First-principles data

HSE06 on r2SCAN geometries predicts that Cr on Si's site at the perfect 60° dislocation in Si (Fd-3m) (Burgers vector 1/2⟨110⟩, line along ⟨110⟩, glide plane (111), core structure: glide set, with a 5/7 ring and its core atoms paired along the line, one defect per 15.4 Å of line) (remark: the same calculation in r2SCAN missed its lab check) has a binding energy to the dislocation (positive if they attract, Fermi level 0.23 eV above the valence band) of 1.43 eV and a binding energy to the dislocation (positive if they attract, Fermi level 0.73 eV above the valence band) of 1.43 eV.
DFT-r2SCAN gives Si on As's site at the As core of the perfect 60° dislocation in GaAs (F-43m) (Burgers vector 1/2⟨110⟩, line along ⟨110⟩, glide plane (111), core structure: glide set, with a 5/7 ring and a single period, one defect per 16.0 Å of line) (remark: this method missed its lab check in Si; includes the potential of a charged line, which depends on the cell) a binding energy to the dislocation (positive if they attract, Fermi level 0.16 eV above the valence band) of 1.34 eV and a binding energy to the dislocation (positive if they attract, Fermi level 0.72 eV above the valence band) of 0.28 eV.
HSE06 on r2SCAN geometries gives B on Si's site at the Si core of the 30° Shockley partial in SiC (F-43m) (Burgers vector 1/6⟨112⟩, line along ⟨110⟩, glide plane (111), core structure: glide set, with its core atoms paired along the line, one defect per 12.3 Å of line) (remark: the same calculation in r2SCAN missed its lab check in Si) a binding energy to the dislocation (positive if they attract, Fermi level 0.77 eV above the valence band) of 2.97 eV and a binding energy to the dislocation (positive if they attract, Fermi level 2.23 eV above the valence band) of 0.74 eV.